1. monoclinic hafnium oxide (space group P2<sub>1</sub>/c), Ca substituting for Hf next to a Cu interstitial (Ca<sub>Hf</sub>–Cu<sub>i</sub>), charge 0, spin 1/2, about C1 symmetry, nucleus: Hf with 7 O at 2.00 to 2.27 Å, 3.74 Å from the atom with the most spin: HSE06 hybrid DFT (remark: hardly checked against measurements for such a metal; the isotropic part lacks core polarization) A<sub>iso</sub>(¹⁷⁷Hf) 4.19 MHz, axial part (A∥ − A<sub>iso</sub>)/2 of the ¹⁷⁷Hf hyperfine tensor 0.77 MHz